Task: estimate the MACE-MPA-0 (machine-learned potential) result for TlNa2AgO2 (I4/mmm).
Answer: single-crystal elastic constant C44 12.47 GPa, Poisson's ratio (Voigt–Reuss–Hill average) 0.297, aggregate compressional wave velocity VP 3.183 km/s, vt (polycrystal) 1.711 km/s and θD from the mean sound velocity 217.9 K

Q: What does PET-OMat-S+D3(BJ) (machine-learned potential) give for BaPdCl6 (R-3m)?
A: The lowest zone-centre optic mode frequency (negative when imaginary) is -53.64 1/cm.

Q: What does r2SCAN give for Zr3Fe2Cu (P4/mmm, #123)?
A: The volume per atom is 16.2 A^3/atom.

Task: estimate the r2SCAN result for Ti6Ga2S (Fm-3m).
Answer: Voigt–Reuss–Hill shear modulus 51.18 GPa, E_VRH 134.7 GPa, single-crystal elastic constant C11 170.8 GPa, single-crystal elastic constant C12 97.12 GPa, single-crystal elastic constant C44 63.76 GPa and Poisson's ratio (Voigt–Reuss–Hill average) 0.316

Task: estimate the r2SCAN result for VRuNiPt (Pmmm, #47).
Answer: ΔEf -0.33 eV/atom

Task: estimate the PBEsol+SOC result for Fe3PtO (Pm-3m, #221) (spin-parallel state).
Answer: D(E) averaged from about 0.2 eV below to about 0.2 eV above EF 0.888 states/eV per atom, max. atomic spin moment ms 2.459 μ_B and maximum absolute local orbital moment 0.121 μ_B

Task: estimate the PET-OMAD-S (machine-learned potential) result for Sn2Pb3Se2Te3 (Imm2, #44) (remark: without LO-TO splitting).
Answer: highest optical phonon frequency at Γ 130 1/cm

Q: What does HSE06+D3(BJ) give for Hf3Ti2Se9Te (P3m1) (-1.5% uniaxial strain along [11-20]) (remark: doubtful: the average over energy may be far from the value at the Fermi level itself, and can even change the other way)?
A: The D(E) averaged from about 0.4 eV below to about 0.4 eV above EF is 0.155 states/eV per atom.

Task: estimate the MACE-MPA-0 (machine-learned potential) result for AgMnTiS4 (Imma, #74) (ε_biax = -1.5% in the (001) plane).
Answer: E(ε) − E(0) 1.699 meV/atom and mean biaxial stress (tension positive) -0.907 GPa

Task: estimate the EAM (force field) result for Pt7Pd2 (P-31m, #162).
Answer: Voigt–Reuss–Hill shear modulus 64.05 GPa, E_VRH 178.6 GPa, single-crystal elastic constant C11 380.5 GPa, single-crystal elastic constant C12 241.2 GPa, single-crystal elastic constant C13 227.2 GPa and single-crystal elastic constant C33 379.2 GPa

Q: What does MACE-MPA-0 (machine-learned potential) give for LaPdPtGe2 (F222, #22) (F222 site ordering) (remark: doubtful: the cells may differ in a second way, such as a distortion that only some of them made, so their differences needn't come from the stated change)?
A: The ΔE relative to the I-4m2 configuration is 1.208 meV/atom.

Q: What does LAK give for ZnIn3AsSe4 (P1, #1) (P1 ordering, 39% unlike pairs)?
A: The computed electronic band gap is 1.45 eV.